Simulation summary

Task: estimate the r²SCAN+rVV10//rev-vdW-DF2 result for the reaction Rh(hfac)(CO)2* → Rh(hfac)(CO)* + CO* on Rh(211) (hfac: hexafluoroacetylacetonate) (remark: this method puts whole depositions too far uphill; the slab's lower magnetic state isn't used).
Answer: Δ_rE for separately adsorbed species -0.47 eV